{"formula": "wurtzite gallium mononitride", "sg": "P6_3mc, hexagonal", "case": "Ag_Ga, charge +1, spin 3/2, about C3v symmetry, nucleus: Ga with 4 N at 1.94 to 1.95 Å, 5.52 Å from the atom with the most spin, mean of 3 alike", "xc": "HSE06", "remark": "the isotropic part lacks core polarization", "smallest-magnitude principal value of the ⁶⁹Ga hyperfine tensor [MHz]": -2.69, "middle principal value of A(⁶⁹Ga) by magnitude [MHz]": -3.11, "largest-magnitude principal value of the ⁶⁹Ga hyperfine tensor [MHz]": -3.17}
{"formula": "beta-gallium sesquioxide", "sg": "C2/m, monoclinic", "case": "Mg_Ga-Zn_Ga, charge 0, spin 1, on the Ga site with 4 O at a mean 1.84 Å and the Ga site with 6 O at a mean 2.00 Å, about C1 symmetry, nucleus: Ga with 4 O at 1.81 to 1.90 Å, 4.81 Å from the atom with the most spin", "xc": "HSE06", "remark": "the ground state is unsure; the isotropic part lacks core polarization", "smallest-magnitude principal value of the ⁶⁹Ga hyperfine tensor [MHz]": -32.8, "middle principal value of A(⁶⁹Ga) by magnitude [MHz]": -33.7, "largest-magnitude principal value of the ⁶⁹Ga hyperfine tensor [MHz]": -34.6}